DFT results

[hybrid DFT (HSE06)] Cr1 Mn2 O5 in P2/c, #13: calculated smallest direct band-gap energy E_g,dir = 1.83 eV